Calculated properties

compound, symmetry, functional, formation energy from the elements [eV per atom]
Co2 Ni7 Pt2, C2/m, DFT (r2SCAN), -0.04
Au1 In3 Sc6, P21/m, DFT (r2SCAN), -0.52
C6H6BrFeNO3S2, P21/c, r²SCAN+rVV10, -0.37
KCo2Se3, P21/m, DFT (r2SCAN), -0.58
Cs1 Cu1 F6, R-3m, DFT (r2SCAN), -1.64
V2Ru3Si2, R3m, DFT (r2SCAN), -0.59
RhSi3P2, P1, DFT (r2SCAN), -0.41
F5 Ra1 Y1, C2/c, DFT (r2SCAN), -4.34
Ga4 Mn1 Rh3, P4/mmm, DFT (r2SCAN), -0.58
Cu3 In1 Sn4 Sr2, P-4m2, DFT (r2SCAN), -0.36
Cs2 Sn1 Te4 Th1, P2/m, r²SCAN+rVV10, -1.18
Ge1 Ti1 W1, Pnma, DFT (r2SCAN), -0.39